Relaxed structures from a DFT study of an As vacancy near the interface of HfO2 on Ga-terminated GaAs(001)

They can include metastable forms and reference structures, such as a clean host or a free molecule. Learned potentials proposed many of the starting structures, and made any amorphous part.

A periodic cell (As39Ga48H2Hf38O87, charge -1), relaxed in r2SCAN:
214
Lattice="11.3358 0 0 0 11.3358 0 0.2078 -0.655 27.7449" pbc="T T T"
Ga 3.373 10.872 0.24
Ga 8.315 0.378 0.269
Ga 5.519 8.315 0.269
Ga 11.063 3.067 0.403
Ga 5.958 2.712 0.512
Ga 2.52 5.525 0.485
Ga 0.407 8.136 0.611
Ga 8.66 5.571 0.831
As 7.206 9.778 1.548
As 4.354 1.309 1.691
As 9.949 1.393 1.782
As 4.231 6.843 1.769
As 1.681 9.813 1.778
As 1.353 4.059 1.935
As 7.18 4.144 2.091
As 10.137 7.002 2.054
Ga 0.137 -0.073 3.105
Ga 5.823 11.194 3.088
Ga 2.936 2.675 3.248
Ga 8.59 8.504 3.19
Ga 2.934 8.315 3.254
Ga 8.709 2.735 3.438
Ga 5.622 5.564 3.369
Ga 0.115 5.526 3.48
As 4.411 9.766 4.548
As 1.514 1.26 4.628
As 7.146 1.296 4.63
As 7.195 6.996 4.609
As 10.015 9.92 4.57
As 4.117 4.203 4.817
As 1.541 7.003 4.761
As 10.195 4.05 4.949
Ga 8.593 -0.069 6.046
Ga 5.708 2.755 6.019
Ga 5.777 8.388 6.032
Ga 0.056 8.482 6.002
Ga 2.962 11.143 5.963
Ga 8.612 5.557 6.068
Ga 0.492 2.629 6.479
Ga 2.554 5.62 6.537
As 4.313 1.282 7.374
As 10.032 7.024 7.411
As 7.175 9.824 7.425
As 10.02 1.28 7.495
As 7.156 4.15 7.474
As 4.355 7.022 7.493
As 1.505 9.824 7.477
Ga 2.509 2.647 8.384
Ga 0.515 5.637 8.42
Ga 5.768 -0.058 8.839
Ga 8.557 8.379 8.842
Ga 11.372 -0.15 8.938
Ga 8.665 2.772 8.883
Ga 5.695 5.544 8.904
Ga 2.963 8.446 8.92
As 4.12 4.044 10.064
As 10.227 4.281 10.071
As 1.543 1.318 10.216
As 1.518 6.945 10.234
As 7.181 1.343 10.263
As 7.167 6.985 10.282
As 9.889 9.784 10.302
As 4.406 9.874 10.297
Ga 0.195 2.823 11.56
Ga 5.667 2.763 11.557
Ga 8.697 5.594 11.589
Ga 11.324 8.297 11.568
Ga 2.975 -0.042 11.677
Ga 2.9 5.479 11.65
Ga 5.784 8.434 11.73
Ga 8.461 -0.141 11.771
As 1.493 9.707 12.827
As 10.09 1.379 12.866
As 7.163 4.223 12.994
As 4.327 6.964 13.001
As 4.374 1.409 13.141
As 1.514 4.116 13.228
As 9.958 6.989 13.164
As 7.044 9.802 13.335
Ga 11.157 10.898 14.035
Ga 8.573 2.658 14.204
Ga 2.788 8.288 14.338
Ga 5.601 5.497 14.444
Ga 0.282 5.83 14.495
Ga 6 0.349 14.648
Ga 3.261 3.011 14.625
Ga 8.686 8.505 14.675
O 7.595 1.273 14.888
O 9.814 9.957 14.93
O 1.656 6.976 15.071
O 4.324 4.394 15.297
H 3.383 9.24 15.405
O 0.557 -0.117 15.712
O 9.019 3.006 16.018
O 3.118 2.045 16.157
O 5.954 6.107 16.168
O 11.089 5.457 16.27
O 8.231 7.819 16.374
O 5.817 0.855 16.459
O 10.923 8.132 16.489
O 5.506 9.13 16.846
Hf 10.476 10.192 16.932
Hf 1.654 0.931 17.001
Hf 7.825 1.47 16.991
O 0.76 2.778 17.115
Hf 1.431 7.026 17.128
O 3.32 -0.213 17.165
O 8.755 -0.181 17.184
Hf 4.245 5.256 17.245
O 3.498 7.273 17.183
Hf 10.395 3.831 17.268
Hf 6.407 7.578 17.497
O 2.213 5.144 17.61
O 1.705 8.991 17.789
Hf 4.551 1.388 17.944
Hf 9.738 7.333 17.879
Hf 3.801 9.333 17.888
O 11.373 0.289 18.174
O 4.082 3.476 18.259
O 9.259 5.318 18.307
O 9.166 2.339 18.549
O 6.548 1.97 18.623
O 5.36 6.05 18.714
O 10.301 9.165 18.733
Hf 1.987 3.558 18.839
O 2.477 1.535 18.947
O 0.215 6.941 18.86
O 7.921 7.801 18.91
O 4.913 -0.164 19.184
O 11.264 3.854 19.185
O 5.034 8.442 19.368
Hf 0.877 8.96 19.662
Hf 10.599 1.138 19.839
O 2.717 10.062 20.048
O 2.545 7.315 20.064
Hf 9.626 4.706 20.192
Hf 7.66 2.122 20.287
O 8.836 0.451 20.422
Hf 4.522 6.739 20.538
O 2.287 4.583 20.574
O 0.216 10.741 20.666
O 7.714 4.115 20.841
Hf 4.875 9.98 20.805
Hf 7.923 8.041 20.855
O 0.798 1.871 21.059
O 9.731 2.748 21.079
O 9.27 6.536 21.112
Hf 2.296 0.42 21.152
O 5.037 4.739 21.317
O 6.775 9.691 21.301
O 6.447 6.792 21.361
O 11.155 5.079 21.546
Hf 1.45 6.385 21.498
O 0.457 8.176 21.525
O 9.251 9.389 21.636
O 3.485 2.168 21.718
O 6.741 1.166 21.799
O 4.379 8.336 21.965
O 4.153 -0.082 22.154
Hf 3.394 4.051 22.239
Hf 8.077 -0.374 22.273
Hf 6.68 4.942 22.449
O 3.224 6.206 22.442
Hf 11.257 3.118 22.46
Hf 11.068 9.853 22.637
O 1.617 10.744 22.763
Hf 10.037 6.307 23.103
O 9.901 0.181 23.168
O 1.632 3.885 23.232
O 7.977 6.256 23.348
Hf 4.714 1.457 23.411
O 0.683 6.424 23.541
O 6.363 3.04 23.596
O 9.909 4.241 23.562
O 10.108 8.32 23.751
Hf 4.146 7.636 23.859
O 0.34 1.962 24.03
O 5.564 5.629 24.064
O 7.632 10.292 24.085
O 3.91 3.405 24.207
O 4.345 9.771 24.437
O 2.981 1.105 24.511
O 6.032 7.998 24.564
O 2.291 8.296 24.554
Hf 2.411 10.383 24.724
O 11.501 10.226 24.794
O 5.877 0.718 24.883
Hf 1.918 2.919 25.095
Hf 10.552 0.713 25.165
O 3.339 6.124 25.241
O 9.133 2.158 25.314
O 9.62 6.285 25.309
Hf 7.388 6.533 25.3
Hf 6.158 9.851 25.309
Hf 7.121 2.353 25.376
Hf 1.393 6.563 25.439
O 7.754 4.399 25.527
Hf 9.844 4.251 25.598
O 0.604 4.567 25.593
Hf 4.748 4.699 25.715
Hf 9.903 8.789 25.654
O 7.982 8.358 26.119
O 0.503 1.805 26.471
O 9.571 10.676 26.487
O 11.421 7.906 26.582
O 2.491 10.632 26.636
O 5.749 3.093 26.706
O 3.087 3.867 26.663
O 5.846 6.247 26.699
O 7.332 0.963 27.244
O 5.082 9.261 27.185
H 8.198 5.886 27.539
O 1.773 6.283 27.533
O 10.001 3.727 27.602

A periodic cell (As39Ga48H2Hf38O87, charge -1), relaxed in r2SCAN:
214
Lattice="11.3358 0 0 0 11.3358 0 0.2078 -0.655 27.7449" pbc="T T T"
Ga 8.284 0.342 0.247
Ga 5.49 8.268 0.291
Ga 3.341 10.763 0.255
Ga 5.878 2.652 0.45
Ga 11.042 3.034 0.401
Ga 2.481 5.494 0.49
Ga 0.382 8.114 0.596
Ga 8.628 5.545 0.811
As 7.179 9.741 1.549
As 4.331 1.214 1.645
As 9.925 1.334 1.747
As 4.167 6.825 1.793
As 1.681 9.693 1.845
As 1.316 4.03 1.936
As 7.057 4.134 1.982
As 10.093 7.013 2.015
Ga 2.912 2.566 3.148
Ga 5.775 11.118 3.096
Ga 0.12 11.181 3.079
Ga 8.56 8.486 3.204
Ga 8.545 2.688 3.265
Ga 5.578 5.547 3.348
Ga 0.075 5.563 3.437
Ga 2.872 8.174 3.412
As 1.454 1.235 4.558
As 7.16 1.214 4.592
As 7.105 7.028 4.607
As 4.35 9.754 4.603
As 10.051 9.835 4.595
As 4.152 4.021 4.703
As 9.911 4.111 4.663
As 1.565 6.71 4.969
Ga 2.915 -0.134 5.981
Ga 8.698 -0.034 6.04
Ga 5.744 2.663 5.978
Ga 0.312 2.965 5.976
Ga 8.488 5.544 6.01
Ga 0.139 8.385 6.025
Ga 5.715 8.384 6.12
Ga 2.312 4.518 6.458
As 4.317 1.32 7.412
As 10.147 1.46 7.386
As 4.247 6.867 7.354
As 9.931 7.028 7.38
As 7.202 9.882 7.4
As 7.1 4.155 7.465
As 1.51 9.832 7.474
Ga 3.035 3.139 8.57
Ga 5.775 -0.053 8.83
Ga 8.619 2.755 8.802
Ga 3.031 8.401 8.787
Ga 8.566 8.489 8.85
Ga 0.14 0.018 8.857
Ga 5.74 5.707 8.869
Ga 11.207 5.828 9.02
As 1.67 1.551 10.074
As 1.578 6.968 10.238
As 9.992 9.894 10.235
As 7.204 1.343 10.262
As 4.41 4.217 10.302
As 10.011 4.182 10.294
As 7.202 7.086 10.303
As 4.38 9.877 10.259
Ga 2.991 0.069 11.577
Ga 0.272 2.821 11.598
Ga 11.382 8.393 11.557
Ga 8.517 -0.128 11.745
Ga 5.822 2.789 11.676
Ga 2.935 5.529 11.743
Ga 8.615 5.684 11.708
Ga 5.78 8.507 11.732
As 1.552 9.8 12.806
As 10.132 1.387 12.872
As 4.409 1.431 13.139
As 7.213 4.266 13.126
As 4.353 7.045 13.054
As 9.996 7.076 13.154
As 1.532 4.149 13.261
As 7.079 9.843 13.328
Ga 11.184 10.91 14.047
Ga 8.645 2.671 14.237
Ga 2.796 8.359 14.364
Ga 5.595 5.532 14.483
Ga 0.288 5.881 14.494
Ga 3.289 3.018 14.633
Ga 6.025 0.371 14.655
Ga 8.696 8.538 14.693
O 7.611 1.315 14.897
O 9.831 9.985 14.94
O 1.657 7.033 15.065
O 4.314 4.423 15.311
H 3.338 9.31 15.457
O 0.586 -0.121 15.723
O 9.073 2.992 16.046
O 3.14 2.042 16.154
O 5.96 6.114 16.204
O 11.112 5.472 16.263
O 8.228 7.84 16.384
O 5.838 0.855 16.468
O 10.916 8.139 16.492
O 5.502 9.138 16.852
Hf 10.493 10.201 16.942
Hf 1.67 0.942 17.011
Hf 7.844 1.478 17.006
O 0.787 2.792 17.118
Hf 1.431 7.032 17.13
O 3.332 -0.205 17.178
O 8.769 -0.175 17.193
O 3.497 7.28 17.184
Hf 10.427 3.85 17.278
Hf 4.244 5.264 17.267
Hf 6.402 7.593 17.52
O 2.213 5.154 17.631
O 1.7 8.996 17.792
Hf 9.736 7.346 17.889
Hf 3.796 9.337 17.895
Hf 4.566 1.388 17.953
O 11.382 0.304 18.178
O 4.087 3.478 18.266
O 9.271 5.325 18.309
O 6.556 1.974 18.629
O 9.171 2.346 18.567
O 5.356 6.055 18.733
O 10.307 9.173 18.74
Hf 1.997 3.556 18.854
O 0.215 6.947 18.858
O 7.922 7.806 18.924
O 2.487 1.537 18.952
O 4.922 -0.159 19.198
O 11.271 3.852 19.194
O 5.03 8.441 19.371
Hf 0.881 8.952 19.671
Hf 10.593 1.131 19.846
O 2.72 10.057 20.046
O 2.537 7.311 20.073
Hf 9.618 4.691 20.193
Hf 7.659 2.11 20.3
O 8.833 0.436 20.425
O 2.283 4.577 20.587
Hf 4.513 6.735 20.553
O 0.219 10.732 20.67
O 7.708 4.104 20.847
Hf 4.873 9.977 20.811
Hf 7.917 8.027 20.871
O 0.793 1.863 21.06
O 9.726 2.735 21.087
O 9.26 6.518 21.117
Hf 2.284 0.405 21.163
O 5.025 4.731 21.318
O 6.769 9.675 21.307
O 6.437 6.782 21.373
O 11.144 5.066 21.547
Hf 1.44 6.372 21.507
O 0.451 8.165 21.528
O 9.247 9.377 21.633
O 3.469 2.155 21.73
O 6.737 1.143 21.798
O 4.373 8.331 21.972
O 4.139 -0.097 22.162
Hf 8.07 -0.392 22.279
Hf 3.391 4.041 22.253
O 3.216 6.198 22.449
Hf 11.251 3.105 22.465
Hf 6.669 4.928 22.453
Hf 11.062 9.837 22.641
O 1.612 10.726 22.771
Hf 10.022 6.284 23.107
O 9.89 0.164 23.171
O 1.623 3.875 23.237
Hf 4.69 1.436 23.423
O 7.963 6.239 23.358
O 0.669 6.405 23.54
O 6.346 3.019 23.578
O 9.896 4.22 23.563
O 10.096 8.299 23.744
Hf 4.131 7.623 23.866
O 0.333 1.939 24.026
O 5.549 5.602 24.07
O 7.623 10.246 24.08
O 3.892 3.381 24.212
O 2.971 1.076 24.542
O 2.273 8.275 24.544
O 4.332 9.749 24.455
O 6.017 7.969 24.577
Hf 2.395 10.356 24.743
O 11.489 10.205 24.791
O 5.879 0.685 24.86
Hf 1.901 2.899 25.101
Hf 10.542 0.691 25.165
O 3.323 6.11 25.244
O 9.125 2.138 25.308
Hf 7.111 2.329 25.349
O 9.61 6.264 25.309
Hf 7.373 6.505 25.314
Hf 6.154 9.822 25.316
Hf 1.377 6.544 25.438
O 7.738 4.37 25.523
Hf 9.831 4.229 25.6
O 0.585 4.542 25.591
Hf 9.885 8.766 25.645
Hf 4.726 4.679 25.719
O 7.968 8.333 26.123
O 0.493 1.779 26.468
O 9.543 10.651 26.464
O 5.705 3.041 26.65
O 11.416 7.901 26.568
O 3.065 3.847 26.666
O 5.829 6.204 26.718
O 2.444 10.541 26.665
O 7.297 0.919 27.214
O 5.058 9.194 27.182
H 8.207 5.871 27.497
O 1.734 6.245 27.523
O 9.979 3.696 27.601

A periodic cell (As39Ga48H2Hf38O87, charge +1), relaxed in r2SCAN:
214
Lattice="11.3358 0 0 0 11.3358 0 0.2078 -0.655 27.7449" pbc="T T T"
Ga 5.532 8.336 0.231
Ga 3.373 10.887 0.202
Ga 8.314 0.39 0.251
Ga 11.057 3.077 0.371
Ga 2.511 5.573 0.447
Ga 5.923 2.719 0.454
Ga 0.407 8.216 0.585
Ga 8.692 5.616 0.773
As 7.2 9.805 1.544
As 4.34 1.316 1.67
As 4.211 6.907 1.742
As 9.952 1.404 1.772
As 1.661 9.905 1.796
As 1.351 4.087 1.89
As 7.186 4.175 1.967
As 10.14 7.068 2.018
Ga 5.801 11.204 3.069
Ga 0.145 0.031 3.191
Ga 2.875 2.655 3.173
Ga 5.716 5.646 3.203
Ga 2.921 8.387 3.219
Ga 8.61 8.566 3.167
Ga 8.624 2.737 3.326
Ga 0.086 5.537 3.384
As 7.164 1.276 4.609
As 4.34 4.103 4.585
As 7.156 7.089 4.559
As 4.341 9.857 4.572
As 10.063 9.91 4.602
As 1.505 7.006 4.704
As 1.446 1.485 4.774
As 9.998 4.159 4.775
Ga 3.219 5.809 5.842
Ga 2.868 -0.1 5.992
Ga 8.653 -0.036 6.036
Ga 5.81 2.743 6.03
Ga 8.525 5.645 6.003
Ga 5.783 8.493 6
Ga 0.059 8.445 6.073
Ga 0.156 3.102 6.456
As 4.377 1.27 7.372
As 10.01 6.948 7.422
As 7.232 9.838 7.423
As 10.052 1.361 7.5
As 7.204 4.147 7.472
As 4.427 7.038 7.505
As 1.511 9.814 7.484
Ga 0.134 5.19 8.467
Ga 8.587 8.364 8.842
Ga 5.781 -0.146 8.866
Ga 11.393 -0.131 8.894
Ga 8.594 2.682 8.939
Ga 5.806 5.55 8.894
Ga 2.88 8.347 8.913
Ga 3.185 2.483 9.046
As 1.437 6.713 10.07
As 10.051 4.158 10.24
As 1.534 1.29 10.28
As 7.158 1.253 10.318
As 4.358 4.148 10.307
As 7.183 7.008 10.307
As 4.357 9.79 10.277
As 9.933 9.777 10.274
Ga 11.341 8.191 11.476
Ga 0.182 2.788 11.648
Ga 2.975 -0.127 11.726
Ga 5.78 2.685 11.733
Ga 2.842 5.498 11.71
Ga 8.627 5.589 11.677
Ga 8.488 -0.216 11.803
Ga 5.766 8.423 11.759
As 1.485 9.592 12.79
As 10.111 1.294 12.901
As 4.315 6.951 13.027
As 7.192 4.198 13.103
As 9.969 6.977 13.149
As 4.368 1.33 13.19
As 1.514 4.084 13.254
As 7.053 9.76 13.361
Ga 11.195 10.81 14.054
Ga 8.612 2.596 14.236
Ga 2.779 8.258 14.379
Ga 5.569 5.462 14.476
Ga 0.268 5.803 14.496
Ga 5.998 0.282 14.723
Ga 3.255 2.962 14.653
Ga 8.706 8.466 14.705
O 7.57 1.253 14.897
O 9.822 9.922 14.937
O 1.628 6.956 15.065
O 4.289 4.363 15.307
H 3.337 9.273 15.404
O 0.614 -0.192 15.712
O 9.054 2.948 16.021
O 3.128 1.978 16.159
O 5.918 6.086 16.178
O 11.108 5.4 16.253
O 8.203 7.777 16.374
O 5.842 0.779 16.521
O 10.869 8.072 16.492
O 5.453 9.093 16.838
Hf 10.496 10.153 16.948
Hf 1.681 0.874 17.03
Hf 7.849 1.437 17.009
O 0.773 2.726 17.136
Hf 1.37 6.972 17.134
O 8.776 -0.222 17.183
O 3.436 7.244 17.152
O 3.359 -0.252 17.267
Hf 10.412 3.788 17.281
Hf 4.22 5.236 17.264
Hf 6.392 7.569 17.497
O 2.193 5.112 17.619
O 1.637 8.965 17.76
Hf 9.7 7.316 17.915
Hf 3.73 9.232 17.887
Hf 4.578 1.391 18
O 11.381 0.254 18.175
O 4.075 3.463 18.27
O 9.249 5.292 18.294
O 9.202 2.302 18.538
O 6.589 2.023 18.601
O 5.322 6.079 18.712
O 10.29 9.143 18.747
Hf 1.973 3.531 18.859
O 0.184 6.907 18.871
O 7.892 7.817 18.915
O 2.474 1.517 18.97
O 11.265 3.854 19.188
O 4.944 0.052 19.404
O 5.016 8.485 19.365
Hf 0.869 8.956 19.667
Hf 10.594 1.121 19.837
O 2.535 7.327 20.041
O 2.729 10.054 20.008
Hf 9.623 4.71 20.187
Hf 7.659 2.121 20.3
O 8.827 0.445 20.424
O 2.282 4.585 20.572
Hf 4.512 6.757 20.554
O 0.222 10.731 20.655
O 7.715 4.12 20.838
Hf 4.88 10.002 20.824
Hf 7.923 8.059 20.863
O 0.802 1.869 21.046
Hf 2.321 0.43 21.114
O 9.728 2.745 21.067
O 9.267 6.546 21.091
O 5.034 4.758 21.303
O 6.771 9.694 21.341
O 6.441 6.809 21.352
O 11.152 5.085 21.537
Hf 1.448 6.384 21.488
O 0.448 8.171 21.521
O 9.254 9.402 21.637
O 3.501 2.171 21.708
O 6.755 1.18 21.828
O 4.371 8.343 21.974
O 4.128 -0.097 22.201
Hf 3.397 4.058 22.226
Hf 8.084 -0.365 22.288
Hf 11.26 3.121 22.442
Hf 6.681 4.962 22.429
O 3.224 6.214 22.429
Hf 11.077 9.865 22.628
O 1.616 10.764 22.744
O 9.917 0.208 23.149
Hf 10.04 6.324 23.082
O 1.633 3.893 23.217
O 7.981 6.272 23.333
Hf 4.706 1.46 23.401
O 9.91 4.252 23.543
O 0.686 6.426 23.529
O 6.361 3.077 23.585
O 10.115 8.328 23.741
Hf 4.157 7.648 23.861
O 0.34 1.988 24.031
O 5.564 5.661 24.052
O 7.696 10.294 24.119
O 3.905 3.424 24.2
O 2.985 1.122 24.522
O 2.288 8.31 24.529
O 4.353 9.773 24.46
O 6.054 8.02 24.552
Hf 2.419 10.398 24.693
O 11.498 10.241 24.781
O 5.902 0.724 24.854
Hf 10.554 0.724 25.143
Hf 1.919 2.94 25.081
O 3.336 6.141 25.241
O 9.135 2.172 25.31
Hf 7.128 2.376 25.335
O 9.623 6.299 25.295
Hf 7.397 6.548 25.284
Hf 6.182 9.869 25.301
Hf 1.39 6.596 25.417
O 7.76 4.418 25.529
Hf 9.856 4.266 25.566
O 0.615 4.591 25.591
Hf 9.888 8.816 25.635
Hf 4.749 4.714 25.686
O 7.978 8.367 26.142
O 0.509 1.813 26.464
O 9.58 10.696 26.492
O 11.413 7.944 26.568
O 2.466 10.62 26.622
O 5.735 3.091 26.664
O 3.094 3.894 26.665
O 5.852 6.261 26.696
O 7.315 0.956 27.243
O 5.096 9.289 27.188
H 8.21 5.949 27.523
O 1.777 6.352 27.537
O 10.026 3.757 27.585

A periodic cell (As39Ga48H2Hf38O87, charge +1), relaxed in r2SCAN:
214
Lattice="11.3358 0 0 0 11.3358 0 0.2078 -0.655 27.7449" pbc="T T T"
Ga 5.556 8.316 0.233
Ga 3.401 10.868 0.205
Ga 8.34 0.367 0.255
Ga 11.085 3.052 0.37
Ga 2.544 5.533 0.448
Ga 5.974 2.7 0.47
Ga 0.436 8.161 0.592
Ga 8.72 5.583 0.791
As 7.235 9.772 1.543
As 4.386 1.29 1.666
As 4.253 6.862 1.741
As 9.98 1.382 1.776
As 1.7 9.844 1.778
As 1.375 4.06 1.894
As 7.255 4.13 2.013
As 10.173 7.021 2.04
Ga 0.16 -0.055 3.128
Ga 2.916 2.629 3.148
Ga 5.85 11.18 3.067
Ga 5.76 5.607 3.211
Ga 2.961 8.338 3.216
Ga 8.634 8.521 3.174
Ga 8.725 2.72 3.4
Ga 0.118 5.497 3.417
As 4.411 9.788 4.547
As 7.199 1.263 4.614
As 4.36 4.082 4.576
As 7.222 7.02 4.583
As 10.075 9.886 4.597
As 1.526 1.323 4.66
As 1.53 6.984 4.719
As 10.174 4.079 4.907
Ga 3.241 5.778 5.853
Ga 8.671 -0.053 6.041
Ga 5.788 2.686 6.029
Ga 8.577 5.542 6.034
Ga 5.833 8.445 6
Ga 2.972 11.182 5.959
Ga 0.114 8.469 6.067
Ga 0.478 2.796 6.439
As 4.294 1.319 7.386
As 9.946 7.047 7.398
As 7.185 9.884 7.424
As 10.075 1.349 7.496
As 7.152 4.147 7.471
As 4.426 7.046 7.505
As 1.508 9.868 7.481
Ga 2.591 2.776 8.463
Ga 5.718 -0.063 8.842
Ga 8.582 2.708 8.872
Ga 5.723 5.528 8.931
Ga 2.903 8.433 8.871
Ga 8.5 8.426 8.866
Ga 11.368 -0.112 8.955
Ga 11.16 5.763 9.016
As 4.136 4.074 10.105
As 1.544 1.363 10.2
As 1.509 6.917 10.24
As 7.136 1.303 10.281
As 9.972 4.146 10.32
As 7.136 7.006 10.307
As 4.353 9.842 10.275
As 9.883 9.801 10.299
Ga 5.646 2.734 11.593
Ga 0.205 2.776 11.646
Ga 11.299 8.315 11.593
Ga 2.947 -0.042 11.668
Ga 2.877 5.458 11.704
Ga 8.549 5.618 11.74
Ga 5.738 8.447 11.748
Ga 8.437 -0.163 11.797
As 1.476 9.711 12.832
As 10.06 1.352 12.893
As 4.292 6.97 13.009
As 7.08 4.193 13.068
As 4.34 1.388 13.152
As 9.931 7.007 13.182
As 1.486 4.119 13.259
As 7.014 9.792 13.348
Ga 11.134 10.88 14.062
Ga 8.549 2.64 14.232
Ga 2.766 8.292 14.361
Ga 5.543 5.503 14.477
Ga 0.249 5.843 14.52
Ga 3.234 3.002 14.646
Ga 5.974 0.336 14.677
Ga 8.659 8.508 14.711
O 7.58 1.242 14.889
O 9.783 9.956 14.942
O 1.627 6.985 15.07
O 4.264 4.403 15.305
H 3.382 9.267 15.383
O 0.551 -0.142 15.719
O 8.999 2.991 16.023
O 3.103 2.022 16.154
O 5.915 6.115 16.178
O 11.069 5.443 16.27
O 8.199 7.81 16.384
O 5.8 0.854 16.469
O 10.89 8.12 16.493
O 5.471 9.136 16.859
Hf 1.642 0.914 17.012
Hf 7.812 1.456 17.009
Hf 10.459 10.182 16.955
O 0.75 2.765 17.111
Hf 1.407 7.024 17.143
O 3.313 -0.221 17.176
O 8.735 -0.198 17.197
O 3.47 7.279 17.187
Hf 10.382 3.812 17.278
Hf 4.218 5.259 17.265
Hf 6.374 7.588 17.518
O 2.188 5.142 17.618
O 1.674 8.996 17.786
Hf 9.713 7.324 17.893
Hf 3.771 9.332 17.923
Hf 4.538 1.383 17.963
O 11.355 0.286 18.178
O 4.064 3.471 18.259
O 9.25 5.308 18.308
O 9.157 2.328 18.548
O 6.539 1.964 18.632
O 5.339 6.052 18.721
O 10.284 9.157 18.747
Hf 1.973 3.549 18.843
O 2.466 1.524 18.949
O 0.199 6.936 18.863
O 7.904 7.806 18.914
O 4.905 -0.153 19.207
O 11.254 3.841 19.186
O 5.043 8.445 19.375
Hf 0.864 8.957 19.669
Hf 10.592 1.136 19.849
O 2.717 10.053 20.034
O 2.543 7.318 20.057
Hf 9.625 4.707 20.194
Hf 7.651 2.121 20.297
O 8.827 0.453 20.432
Hf 4.521 6.741 20.547
O 2.285 4.583 20.568
O 0.218 10.739 20.664
O 7.716 4.116 20.835
Hf 4.886 9.979 20.817
Hf 7.927 8.048 20.86
Hf 2.303 0.417 21.14
O 0.804 1.87 21.054
O 9.731 2.747 21.083
O 9.273 6.541 21.102
O 5.045 4.74 21.31
O 6.778 9.692 21.33
O 6.448 6.8 21.363
O 11.161 5.084 21.541
Hf 1.46 6.384 21.497
O 0.451 8.168 21.528
O 9.255 9.396 21.64
O 3.499 2.162 21.7
O 6.73 1.165 21.815
O 4.378 8.339 21.97
O 4.148 -0.09 22.16
Hf 3.401 4.046 22.219
Hf 8.087 -0.371 22.282
Hf 6.691 4.956 22.433
O 3.237 6.204 22.437
Hf 11.268 3.121 22.451
Hf 11.076 9.854 22.635
O 1.625 10.743 22.757
Hf 10.051 6.319 23.088
O 9.919 0.194 23.16
O 1.646 3.885 23.225
O 7.995 6.261 23.339
Hf 4.734 1.456 23.389
O 0.697 6.424 23.539
O 6.387 3.061 23.589
O 9.922 4.249 23.553
O 10.116 8.321 23.747
Hf 4.17 7.636 23.859
O 0.352 1.972 24.029
O 5.582 5.648 24.057
O 7.686 10.295 24.109
O 3.929 3.406 24.191
O 4.366 9.774 24.444
O 3 1.106 24.506
O 2.313 8.295 24.547
O 6.061 8.01 24.558
Hf 2.432 10.384 24.705
O 11.512 10.222 24.788
O 5.906 0.724 24.861
Hf 10.567 0.709 25.146
Hf 1.939 2.915 25.077
O 3.36 6.12 25.243
O 9.154 2.162 25.318
Hf 7.147 2.364 25.345
O 9.636 6.294 25.306
Hf 7.411 6.54 25.285
Hf 6.188 9.864 25.301
Hf 1.414 6.568 25.424
O 7.776 4.408 25.533
Hf 9.87 4.26 25.576
O 0.631 4.572 25.595
Hf 9.915 8.788 25.649
Hf 4.772 4.693 25.686
O 7.996 8.358 26.139
O 0.533 1.789 26.462
O 9.603 10.674 26.496
O 11.44 7.911 26.58
O 2.493 10.619 26.63
O 5.771 3.083 26.689
O 3.117 3.863 26.658
O 5.872 6.244 26.697
O 7.342 0.93 27.24
O 5.114 9.266 27.188
H 8.23 5.915 27.548
O 1.807 6.308 27.538
O 10.051 3.732 27.589
